Computed values

Co4NaO8Y (No. 216), -1% biaxial strain in the (001) plane by DFT-PBEsol => energy relative to the unstrained cell 0.574 meV/atom, mean in-plane stress, positive in tension -0.815 GPa